formula, system, functional, remark, energy separation from the monolayer WS2 VBM up to the (+3/+2) transition level [eV]
O vacancy with 2 N in place of 2 O beside it near the interface of amorphous HfO2 on monolayer WS2, "a-HfO2 side of interface 1, d = 1.1 Å", HISS, one site in one model; a metastable level in HSE06; involves a charge at which two N have bonded as N2 or its anion; a nearby site is lower; a lower state of another sort isn't counted; includes a wider rearrangement of the stack; the same calculation in HSE06 missed its lab check, 1.46